ωB97M-V/SMD//B3LYP-D4 predicts that the cleavage of the Zr-O bond in Zr(OSiH3)2(OH)-OSiH3 (a model cluster for Zr silicate) by aqueous H3PO4 (3 further explicit waters, etchant at 1 mol/L, a path on which the metal first binds the new group) (remark: this method missed its lab check; the metal has fewer neighbors than in many solids, so may react far more easily than its film; the metal may hold too few waters; ωB97M-V's barriers on metals are below measured ones; forms with a further bridge, which can be much lower, were left out) has a ΔG‡(25 °C, largest rise from reactants or any earlier minimum) of 52.1 kJ mol⁻¹ and a log10 k (Eyring, per bond, k in s⁻¹, 25 °C, 1 M etchant) of 3.7.
HSE predicts that N replacing O complexed with F replacing O (N(O)–F(O)) in C-type Y2O3 (charge -1, spin 1/2, about C1 symmetry, nucleus: O with 4 Y at 2.21 to 2.30 Å, 4.56 Å from the atom with the most spin) (remark: this charge is never the stable one; the sign means little, as η is near 1) has a nuclear quadrupole coupling constant of ¹⁷O of 1.09 MHz and a nuclear quadrupole coupling asymmetry η of 0.97.
ωB97M-V/C-PCM//B3LYP-D4 predicts that the aqueous cleavage of the Si-O bond of Si(SiH3)3-OH (a cluster model of silicon) by OH⁻ (3 further explicit waters, etchant at 1 mol/L, associative path) (remark: this method missed its lab check) has a free energy of the pre-reaction complex with respect to the isolated reactants at 25 °C of -22.3 kJ mol⁻¹, a Gibbs energy of activation for TS1 measured from the separated reactants (Si-O formation and H transfer, 25 °C) of 31.3 kJ mol⁻¹, a free energy ΔG of the reaction intermediate referenced to infinitely separated reactants (adduct, 25 °C) of 4.8 kJ mol⁻¹, a G(TS2) − G(separated reactants) for the Si–O bond-breaking step at 25 °C of 31.6 kJ mol⁻¹ and a Gibbs free energy change from the separated reactants to the product complex at 25 °C of -18.9 kJ mol⁻¹.
transition-state theory on PBEsol with r2SCAN+rVV10's prefactor predicts that one adsorbed Zn atom on an Al(110) substrate (remark: the same calculation in r2SCAN+rVV10 missed its lab check on barriers; the prefactor is assumed, and may be tenfold off) has a site-exchange rate per path with a top-layer atom, 25 °C of 530000 s⁻¹, a site-exchange rate per path with a top-layer atom, 100 °C of 1.2e+07 s⁻¹, a site-exchange rate per path with a top-layer atom, 250 °C of 4.5e+08 s⁻¹ and a site-exchange rate per path with a top-layer atom, 400 °C of 3.3e+09 s⁻¹.
r2SCAN-D4//ωB97X-D3(BJ) gives the gas-phase protolysis W(CH3)6 + N2H4 → W(NH2NH)(CH3)5 + CH4 (remark: the same calculation in ωB97M-V missed its lab check on activation energies) an enthalpy of activation at 298 K (singlet pathway, from separated reactants) of 46.9 kJ mol⁻¹.
LAK on r2SCAN geometries predicts that an O atom (bonded to 2 In and 1 Ga; 3.19 Å from the defect) at an O vacancy with one H 3.4 Å away (charge -1; as H on metal; the missing O was bonded to 2 In, 1 Ga and 1 Zn; the metals nearest to the vacant site are In at 1.5 Å, In at 1.8 Å, In at 2.6 Å, In at 2.8 Å and Ga at 3.4 Å) in non-crystalline In–Ga–Zn oxide with [In]:[Ga]:[Zn] = 2:3:1 (remark: such values missed their lab check; a learned potential made the glass; metals trap two of the electrons, and in HSE06 such forms are almost never as stable as charge +1) has a ¹⁷O quadrupolar coupling constant C_Q of 5.51 MHz.
r²SCAN predicts that Ru on one Ir site paired with O displaced from the center of a second, vacant Ir site in Ir in #225 (108-site supercell, 1.97 Å apart, on lattice sites 2.72 Å apart, sharing 2 host neighbours, O beside 2 Ir) (remark: this method missed its lab check on indium's pairs in Cu and Ag; may include binding to the vacancy beside O) has a binding energy E_b (positive values indicate an attractive interaction) of 0.235 eV.
rev-vdW-DF2 gives SiHCl3 on the Co/Si-terminated (100) surface of CoSi at an initial CO coverage of 3.4 nm⁻² (1.17 nm² cell) (remark: an adsorbed state may be short-lived) a net charge of the adsorbed species by Bader analysis of -0.17 e, a ΔWF on adsorption of 0.27 eV and a largest harmonic frequency of the adsorbed species of 1926 cm⁻¹.
HSE06-D3(BJ) on r2SCAN+rVV10 geometries gives PtSSe on SnS2 with the Se plane at the interface (Se-Pt-S upward), AbC CbA stacking (sites lettered from the bottom, anions in capitals, strained to a common lattice) (remark: not checked against measurements) a potential step ΔV (upper minus lower vacuum) of -807.4 mV.
G0W0 from r2SCAN + r2SCAN relaxation energies gives an interstitial Cl atom (Cl(i)) in ZnMgO2 in #26 (an ordered alloy) (remark: a lower state may be missing; a charge may not be stable; the host's gap may be too narrow; the carriers probably lie mostly on the host's atoms; the guest may have taken a host atom's site; not converged with the cell's size; not checked against measurements) a (0/-1) level relative to the valence band maximum of 2.43 eV.
r2SCAN+rVV10 predicts that Nb_2/m-HfO2(-111) with 2.3 terminal OH/nm² and 2.3 bridging OH/nm² (lowest form found, unreacted with the surface) (remark: this method missed its lab check; rests on an intact structure that is metastable against reacting with the surface) has a binding energy per atom relative to isolated adatoms (positive = bound) of 0.98 eV, an energy required to detach a single atom from the cluster onto the bare surface as an isolated adatom of 1.96 eV, an energy per atom relative to the bulk metal of 2.99 eV and a cohesive energy per atom of the adsorbed cluster, including its bonding to the surface, vs. free atoms (positive = bound) of 3.77 eV.
r²SCAN gives substitutional N on the Si site near the Si(001) surface covered with Si3N4 (4.3 Å into the Si from interface 1) (remark: one site in one model; shallow levels aren't counted) a q(E_F = E_VBM), Si of 1 e and a thermodynamically stable charge state for E_F at the Si CBM of -1 e.
LAK on r2SCAN geometries predicts that a Zn atom (bonded to 4 O; 3.66 Å from the defect) at an O vacancy holding one H (charge -1; as H on metal; the missing O was bonded to 2 Ga and 1 Zn; nearest metals Ga at 1.5 Å, Ga at 1.6 Å, Zn at 2.0 Å, Ga at 3.5 Å and Zn at 3.5 Å) in non-crystalline In–Ga–Zn oxide with [In]:[Ga]:[Zn] = 1:3:2 (remark: such values missed their lab check; a learned potential made the glass; metals trap two of the electrons, and in HSE06 such forms are almost never as stable as charge +1) has a ⁶⁷Zn quadrupole coupling C_Q (eQV_zz/h) of -26.2 MHz.
r2SCAN+rVV10 gives a single Cu atom adsorbed on monolayer 1T-ZrS2 (remark: may depend on the cell and k-mesh) a shortest distance to an S atom at the transition state of the lowest-barrier hop of 2.13 Å, a h_TS of the easiest hop (zero at the clean surface's outermost atom) of 0.91 Å, a net atomic charge from Bader analysis at the saddle of the easiest hop of 0.51 e and an adatom spin moment magnitude (Hirshfeld) at the lowest-barrier hopping saddle point of 0.00 Bohr magnetons.
r2SCAN+rVV10 gives a free-standing (01-11) film of hexagonal La2O3, space group P-3m1, 6 cation layers thick (indexed on a 3.9 × 3.9 × 6.1 Å cell, 2×1 cell, with 3 NH3 taken up on each face per 55 Å² cell) (remark: not checked against measurements) an interlayer relaxation between cation layers 1 and 2 relative to the bulk (numbered from the surface, averaged over both faces) of -0.8 %, an interlayer relaxation between cation layers 2 and 3 relative to the bulk (numbered from the surface, averaged over both faces) of 1.7 % and an interlayer relaxation between cation layers 3 and 4 relative to the bulk (numbered from the surface, averaged over both faces) of -0.5 %.
rev-vdW-DF2 predicts that the reaction ZrCpCl* → Zr(Cp)* + Cl* on Al-terminated D023-ZrAl3(110) (remark: this method missed its lab check) has an E_TS − E_IS, with the adsorbed reactant as initial state of 0.53 eV.
DD-RSH-CAM gives Ga on Zn's site in zinc-blende ZnS in F-43m (remark: this method missed its lab check) a maximum stable charge state of 1 e and a lower end of the stable charge-state range of -1 e.
RPBE//rev-vdW-DF2 predicts that the reaction Si2Cl6* → 2 SiCl3* on Ni/Si-terminated NiSi(111) precovered with 1.9 (EtCp) per nm² (1.54 nm² cell) (remark: a lower path, on which other bonds change too, may exist; no saddle, and the path may rise further) has an E_max(proposed path) − E(gas-phase reactant) of 2.52 eV.
HSE gives Pt replacing Sn (Pt(Sn)) in rutile SnO2 in #136 (charge +1, spin 1/2, about D2h symmetry, nucleus: Pt with 6 O at 1.94 to 2.00 Å, part of the defect and with the most spin) a Voronoi spin population of the atom of 0.446 electrons, a PAW-sphere s spin population of the atom of 0.002 electrons, a net p-electron spin within the atom's projector augmented-wave sphere of 0.001 electrons and a d-orbital spin population in the atom's PAW sphere of 0.441 electrons.
r2SCAN+rVV10//rev-vdW-DF2 gives the elementary step POF3* + * → PF2O* + F* on Rh(100) (remark: not checked against measurements) a reaction energy at infinite separation of the adsorbed species of -0.88 eV.
DD-PBE0 on HSE06 geometries predicts that C replacing Al complexed with C replacing Al (C(Al)–C(Al)) in α-Al2O3 (charge +3, spin 1/2, about C1 symmetry, nucleus: C with 3 O at 1.27 to 1.31 Å, part of the defect, 4.17 Å from the atom with the most spin) has a ¹³C Fermi contact term a of -0.04 MHz, a dipolar part of the ¹³C hyperfine interaction, (A∥ − A_iso)/2 of 0.23 MHz and a Voronoi spin population of the atom of 0.000 electrons.
ωB97M-V//ωB97X-D3(BJ) gives the gas-phase oxidative addition Rh(hfac)(CO) + CH3OH → RhH(CH3O)(hfac)(CO) (hfac: hexafluoroacetylacetonate) an Eckart tunneling correction factor for the highest transition state at 100 °C of 2, an Eckart tunneling correction factor for the highest transition state at 200 °C of 1.5, an Eckart tunneling correction factor for the highest transition state at 300 °C of 1.4 and an Eckart tunneling correction factor for the highest transition state at 400 °C of 1.3.
HSE06//r2SCAN+rVV10 predicts that the removal of one surface atom as SiF4(g) on SiO2(0001) α-quartz surface bearing 9.7 F atoms per square nanometre, after each of 0.7 O atoms per square nanometre was swapped for 2 F atoms (1.44 nm² cell) (remark: not checked against measurements; an upper bound) has an energy of removal at the most favourable site found, using surface ligands where any are needed of 2.35 eV.
GGA-PBEsol predicts that a (301)-oriented Ni surface in #225 (unreconstructed, vicinal to (100)) (remark: not checked against measurements) has a surface energy γ of 2.83 J/m². Experiment gives Ni (Fm-3m) a mean surface energy of 2.28 J/m² (crystal-vapor).
HSE06 on r2SCAN+rVV10 geometries gives Be-Si co-doped wurtzite AlN with 25% Be and 25% Si on the cation sites (stress-free, one quasi-random Al24Be12Si12N48 cell) (remark: this method missed its lab check) a calculated band gap (counting any defect levels) of 5.13 eV.
r2SCAN+rVV10//rev-vdW-DF2 predicts that the reaction Ti(CH3)2Cp2(g) + (CH3)2NNH2(g) → TiN(s) + 2 CpH(g) + CH3NCH2(g) + CH3(g) + CH4(g) (remark: this method missed its lab check, putting depositions too far uphill) has a ΔE_elec of reaction of -0.20 eV, a reaction free energy at 200 °C with each gas at 1 bar of -2.76 eV, a reaction free energy at 300 °C with each gas at 1 bar of -3.21 eV and a reaction free energy at 400 °C with each gas at 1 bar of -3.66 eV.
DD-PBE0 on HSE06 geometries predicts that In replacing Ga complexed with Ca replacing Ga (In(Ga)–Ca(Ga)) in wurtzite GaN (charge +1, spin 1, about Cs symmetry) has a combined contribution of all calcium atoms to the net spin magnetisation of 0.08 electrons, a combined contribution of all gallium atoms to the net spin magnetisation of -0.04 electrons, a combined contribution of all indium atoms to the net spin magnetisation of 0.00 electrons and a combined contribution of all nitrogen atoms to the net spin magnetisation of 1.96 electrons.
r2SCAN ΔSCF on r2SCAN+rVV10 geometries predicts that a surface Zr atom (bonded to 6 O, and to Cl of the adsorbate; 1.5 Å below the adsorbate-free surface's top heavy atom; one of 2 alike) beside intact adsorbed SiHCl3 on monoclinic ZrO2(-111) hydroxylated to 4.5 bridged OH groups/nm² (coverage 0.75 per nm²) (remark: its lab check passed, but had no case like this; its calibration, in a metal, may not carry over; at best metastable, as a reacted form is lower; a bond of the surface opens; less sure for a transition metal in a compound) has an E_B(Zr 3d5/2) (adsorbate-free surface E_vac = 0, calibrated to one experimental line) of 186.28 eV.
DD-RSH-CAM predicts that Hf replacing Ge (Hf(Ge)) in Ge4SeS3 in #2 (an ordered alloy, on the 2i site with 3 S neighbours at a mean 2.44 Å) (remark: a less sure level) has a PL FWHM (300 K, hole capture, initial charge +1) of 0.25 eV.
binary-encounter-Bethe (BEB) theory on G0W0 levels//ωB97X-D3(BJ) predicts that gaseous HfPh(OMe)3 (name: trimethoxo(phenyl)hafnium) (remark: not checked against measurements) has a maximum total electron ionization cross section σ_max of 34.1 Å² and an energy of the electron-impact ionisation cross-section maximum of 75 eV.
transition-state theory with Eckart tunneling on PBE0-D3(BJ)//ωB97X-D3(BJ) predicts that vapor-phase SiF2 insertion into a bond of SiH(CH3)3 producing CH3Si(CH3)2SiHF2 (remark: the same calculation in ωB97M-V missed its lab check on rates; may be far slower at low pressure) has a log10 of the high-pressure-limit rate constant (cm³ molecule⁻¹ s⁻¹) at 100 °C of -24.3, a log10 of the high-pressure-limit rate constant (cm³ molecule⁻¹ s⁻¹) at 200 °C of -22.2, a log10 of the high-pressure-limit rate constant (cm³ molecule⁻¹ s⁻¹) at 300 °C of -20.7 and a log10 of the high-pressure-limit rate constant (cm³ molecule⁻¹ s⁻¹) at 400 °C of -19.7.
HSE06 on r2SCAN geometries predicts that an In atom (bonded to 4 O; 2.99 Å from the defect) at interstitial H (charge -1; as H on metal; nearest metals Ga at 1.6 Å, Ga at 2.0 Å, Ga at 2.9 Å, In at 3.0 Å and Zn at 3.3 Å) in amorphous In-Ga-Zn oxide (In:Ga:Zn = 1:3:6) (remark: such values missed their lab check, which had only other elements; a learned potential made the glass; usually not the lowest form at this charge) has a ¹¹⁵In NQCC (C_Q) of -177 MHz.